First-principles data

Crystal & Space group & Method & Magnetization M [Bohr magnetons per atom] \\
\hline
AlIBr$_2$ & Cm & rev-vdW-DF2 & 0.00 \\